Task: estimate the r2SCAN+U result for monoclinic Mg11V5O16 (space group Pm).
Answer: volume 10 Å³/atom

Task: estimate the DFT (r2SCAN) result for orthorhombic MoNi4P (space group Pnma).
Answer: volume 11 Å³/atom

Task: estimate the DFT (r2SCAN) result for triclinic Au6AlSi (space group P-1).
Answer: volume 18 Å³/atom

Task: estimate the DFT (r2SCAN) result for orthorhombic CsFeMoO5 (space group Cmc21).
Answer: volume 22 Å³/atom

Q: What does r2SCAN+rVV10 give for monoclinic SnNb2O7 (space group Cm)?
A: The volume is 14 Å³/atom.

Task: estimate the r2SCAN+rVV10 result for cubic YPtAuCd (space group F-43m).
Answer: volume 20 Å³/atom

Task: estimate the DFT (r2SCAN) result for monoclinic Ti2Nb3C (space group C2/m).
Answer: volume 16 Å³/atom

Task: estimate the DFT (r2SCAN) result for orthorhombic TiIn2Sn (space group Pmn21).
Answer: volume 22 Å³/atom